Calculated properties

| crystal | space group | functional | me* [m0] |
|---|---|---|---|
| chlorine trifluoride (ClF3) | Cmc21 | PBEsol+D3(BJ) | 2.92 |